Computed values

Within r2SCAN+rVV10, a surface O atom (bonded to Ge, and to B of the adsorbate; level with the adsorbate-free surface's top heavy atom) beside the adsorbed product of the step O-H* + BCl3 → O-BCl2* + HCl on dimerized Ge(100) (2×1) fully covered by OH/H pairs, one per dimer, with the OH groups in line along one side of the row (0.78 nm⁻² coverage) (remark: the product may have lower forms) is found to have an O–Ge bond length of 1.84 Å and a bond length between surface O and adsorbate B of 1.32 Å.